Calculated properties

Q: What does PW6B95-D3(BJ)//ωB97X-D3(BJ) give for the oxo-transfer reaction PtCl2(CO)2 + N2O → PtOCl2(CO)2 + N2 in the gas phase (remark: the same calculation in ωB97M-V missed its lab check on transition metals' reaction enthalpies; a species has a lower, rearranged form; strong spin-orbit coupling is left out)?
A: The reaction enthalpy at 298 K is 166.7 kJ/mol.

Task: estimate the r²SCAN result for an O atom (bonded to 1 Ga and 3 Zn; 2.55 Å from the defect) at an O vacancy (charge +2; the missing O was bonded to 1 Ga and 3 Zn; nearest metals Ga at 2.1 Å, Zn at 2.4 Å, Zn at 2.4 Å, Zn at 2.6 Å and Zn at 3.3 Å) in amorphous Ga-Zn-O with Ga:Zn = 1:2 (remark: such values missed their lab check; a learned potential made the glass; includes a lasting rearrangement of the glass).
Answer: quadrupole coupling C_Q of ¹⁷O -1.28 MHz and field-gradient asymmetry η 0.27

Task: estimate the r2SCAN-D4//ωB97X-D3(BJ) result for the gas-phase insertion Si(CH3)4 + SiF2 → CH3Si(CH3)2SiF2CH3 (remark: the same calculation in ωB97M-V missed its lab check on activation energies).
Answer: activation enthalpy at 298 K (from separated reactants, singlet path) 106.1 kJ/mol

Task: estimate the r²SCAN result for one impact of a neutral 25 eV Cl atom on β-phase Si3N4(0001), clean and reconstructed (normal incidence, aimed 0.1 Å from the highest Si atom, along a line passing 0.10 Å from Si 0.6 Å below the top and 1.66 Å from N at the top, slab at 0 K) (remark: not checked against measurements; one trajectory, not a mean).
Answer: lasting energy change (of the relaxed slab holding the Cl and whatever left it, at rest, over the untouched slab and the free projectile) -1.12 eV

Q: What does ωB97M-V/SMD//B3LYP-D4 with no outer waters give for aqueous [Hg(CH2N5)2(H2O)2] (distorted seesaw, singlet, ligand bound by 2 ring N; ligand, in any protonation state: 5-aminotetrazolate)?
A: The HOMO energy is -9.081 eV, the LUMO energy (may be a diffuse state) is 0.645 eV, the continuum solvation energy is -166.4 kJ/mol and the dipole moment is 3.93 D.

Task: estimate the r²SCAN result for an intact Si-O bond near the HfO2/SiO2/Si(110) interface (1.0 Å into the amorphous SiO2 from interface 1, the upper (110) face of Si against SiO2, total charge 0, reaction: among the atoms of Si-O + H2O, a step that breaks O-H and forms O-H, O-Hf and Si-O) (remark: one path at one site in one model; a more direct path may be much lower; may include a change elsewhere in the stack; not checked against measurements).
Answer: forward barrier 0.70 eV and reverse barrier 0.36 eV

Task: estimate the binary-encounter-Bethe (BEB) theory on G0W0 levels//ωB97X-D3(BJ) result for gaseous W(NtBu)(NMe2)2 (name: (tert-butylimido)bis(dimethylamido)tungsten) (remark: not checked against measurements).
Answer: peak total electron-impact ionization cross section 39.1 Å² and electron energy at the peak of the ionization cross section 70 eV

Task: estimate the detailed balance with unit sticking on r2SCAN+rVV10//rev-vdW-DF2 result for AlBr adsorbate on D0₂₃-type ZrAl3(110), Al termination (remark: the same calculation in rev-vdW-DF2 missed its lab check on binding energies; some starts fell apart, so it may be short-lived).
Answer: log10 of the desorption rate constant in s⁻¹ (200 °C) -8.8, log10 of the desorption rate constant in s⁻¹ (300 °C) -4.5 and log10 of the desorption rate constant in s⁻¹ (400 °C) -1.5

Q: What does r2SCAN on HSE06 geometries give for a Cr substitutional on Si (Cr_Si) in sinoite (disilicon dinitride oxide) (charge +1, spin 1/2, about C1 symmetry, nucleus: Si with 1 O at 1.61 Å and 3 N at 1.71 to 1.77 Å, 3.02 Å from the atom with the most spin) (remark: the isotropic part lacks core polarization)?
A: The isotropic ²⁹Si hyperfine coupling a is -31.7 MHz and the axial ²⁹Si hyperfine coupling b (A∥ = a + 2b) is -2.42 MHz.

Task: estimate the r²SCAN result for the •Si≡N3 defect near the Si3N4/GaN(1-100) interface (5.0 Å from interface 2 on the amorphous Si3N4 side) (remark: one site in one model; one charge is only metastable; the same calculation in HSE06 missed its lab check).
Answer: transition level above valence band of GaN (+1/0) 2.88 eV, transition level above valence band of GaN (+1/-1) 2.93 eV and transition level above valence band of GaN (0/-1) 2.98 eV

Q: What does PBEsol on HSE06 geometries give for the In-vacancy pair (In_Ga–V_N) in wurtzite gallium nitride [P63mc] (charge +2, spin 1/2, about Cs symmetry, nucleus: Ga with 4 N at 1.92 to 2.01 Å, 5.19 Å from the atom with the most spin) (remark: rough, as it's sensitive to the k-mesh; the isotropic part lacks core polarization)?
A: The isotropic ⁶⁹Ga hyperfine coupling a is 25.8 MHz and the axial ⁶⁹Ga hyperfine coupling b (A∥ = a + 2b) is 1.67 MHz.

Q: What does r2SCAN+rVV10 give for the etch step H(g) → H (on the site's neighbour Si), with the surface's Si-Si parted (the first reaction of H• near the Si-Si back bond of (*Si)2(*SiH)SiH; biaxially strained by +2%) on H-terminated Si(100)-(2×1) (one H per dimer atom) (1.23 nm² surface cell) (remark: not checked against measurements)?
A: The reaction energy (from the separated reactants to the product) is -1.05 eV.